{"formula": "BaMgPO4F", "sg": "C2/c", "xc": "PBEsol", "ε_s": 18.0}
{"formula": "CsRbI2", "sg": "P-6m2", "xc": "PBEsol", "ε_s": 5.4}
{"formula": "K2ZnGeCl6", "sg": "R3", "xc": "PBEsol", "ε_s": 6.4}
{"formula": "Ag2ZnO2", "sg": "Ibam", "xc": "PBEsol", "remark": "doubtful", "ε_s": 7.8}
{"formula": "scheelite-type CaMoO4", "sg": "I41/a", "xc": "r2SCAN", "ε_s": 10.9, "measured": "static permittivity 9.5 (ceramic, microwave frequency, sintered with Y2O3-Li2O aid)"}
{"formula": "Ag2B2TeS2Se", "sg": "C2", "case": "(001) in-plane biaxial strain of +1.2%", "xc": "r2SCAN", "ε_s": 11.6}
{"formula": "Ba4SeTe3", "sg": "Cmmm", "xc": "r2SCAN", "ε_s": 12.2}
{"formula": "InGa3Te4I4", "sg": "P1", "xc": "r²SCAN+D3(BJ)", "remark": "doubtful", "ε_s": 8.2}
{"formula": "Tl3VO4", "sg": "Imm2", "case": "under uniaxial strain of -1.5% in the [100] direction", "xc": "r2SCAN", "ε_s": 20.5}
{"formula": "KLi2SeCl", "sg": "I4mm", "xc": "PBEsol", "ε_s": 8.8}
{"formula": "chalcopyrite-type CuPN2", "xc": "LDA", "ε_s": 10.7}
{"formula": "rock-salt ZnO", "sg": "Fm-3m", "case": "-1% uniaxial strain along [111]", "xc": "r2SCAN", "ε_s": 23.8, "measured": "unstrained ZnO (wurtzite, P63mc): static permittivity 8.5 (298 K)"}
{"formula": "21R-SiC", "sg": "R3m", "case": "+1.2% uniaxial strain along [1-100]", "xc": "r2SCAN", "ε_s": 10.0, "measured": "unstrained SiC (6H, P63mc): static permittivity 9.7 (298 K)"}
{"formula": "MgCN2", "sg": "R-3m", "xc": "PBEsol", "ε_s": 8.5}
{"formula": "LuBiO3", "sg": "R-3", "case": "pressure: 6 GPa", "xc": "PBEsol", "ε_s": 24.3}
{"formula": "AlSbO4", "sg": "P21/c", "case": "lattice fixed to that of ScSbO4", "xc": "r2SCAN", "ε_s": 21.3, "measured": "unstrained AlSbO4 (P42/mnm): static permittivity 6.3 (ceramic, at 4 GHz)"}
{"formula": "LaCuS2", "sg": "P3m1", "case": "pressure: 3 GPa", "xc": "r2SCAN", "ε_s": 14.1}
{"formula": "Li4PbSb2", "sg": "R-3m", "xc": "PBEsol", "remark": "doubtful", "ε_s": 38.7}
{"formula": "Cd2GeSe4", "sg": "I-42m", "case": "biaxially strained by +2.4% in the (001) plane, cell otherwise fixed", "xc": "PBEsol", "ε_s": 10.8}
{"formula": "double perovskite Ba2ScSbO6", "case": "(001) in-plane biaxial strain of +1.5%", "xc": "r2SCAN", "ε_s": 22.6, "measured": "unstrained Ba2ScSbO6 (tetragonal): static permittivity 24.3 (at 1 MHz)"}
{"formula": "Y6WO12", "sg": "R-3", "case": "(11-20) in-plane biaxial strain of -3%", "xc": "PBEsol", "ε_s": 21.7}
{"formula": "BaBiPO6", "sg": "P312", "xc": "r²SCAN+D3(BJ)", "ε_s": 12.2}
{"formula": "zinc-blende BP", "sg": "F-43m", "xc": "r2SCAN", "ε_s": 8.8, "measured": "static permittivity 11 (cubic, 298 K)"}
{"formula": "RbRhO2", "sg": "R-3m", "xc": "PBEsol", "ε_s": 10.7}
{"formula": "CsRbZnTe", "sg": "F-43m", "xc": "PBEsol", "ε_s": 14.3}
{"formula": "K3AlGa2O6", "sg": "C2/m", "xc": "PBEsol", "ε_s": 11.3}
{"formula": "Sc2InGaO6", "sg": "P-3m1", "xc": "PBEsol", "ε_s": 26.7}
{"formula": "Li2AcBSe3S", "sg": "Cm", "xc": "r2SCAN", "ε_s": 11.4}
{"formula": "Ag4TiSe4", "sg": "I-42m", "xc": "PBEsol", "ε_s": 10.5}
{"formula": "LiAgPb2I6", "sg": "R3", "case": "pressure: 4 GPa", "xc": "r2SCAN", "ε_s": 14.3}
{"formula": "CaSb2SnO6", "sg": "R3", "xc": "r2SCAN", "remark": "doubtful", "ε_s": 7.8}
{"formula": "Sc2InAl3N6", "sg": "P3m1", "xc": "PBEsol", "ε_s": 31.4}